DFT results

## tetragonal As2 Ge1 I2 Zn2 (P-4m2)
r²SCAN+rVV10 results
magnetic moment per atom: 0.00 μB per atom